Compound, System, Method, Length of the newly formed Mg-Si bond in the product [angstrom]
"Si(100)-(2×1), with one H on each dimer atom", "reaction Si-H* + MgCp2 → Si-Mg(C5H5)* + CpH (ligand exchange on a hydrogen-ended surface), 1.18 nm² cell", r2SCAN+rVV10, 2.55